Simulation summary

FeNbO2F4 (space group Pc) by r2SCAN+U+rVV10 → volume per atom 12.9 Å^3/atom
Mn$_{5}$AgGe$_{4}$ (space group P4/nmm) by r²SCAN → volume per atom 16.3 Å^3/atom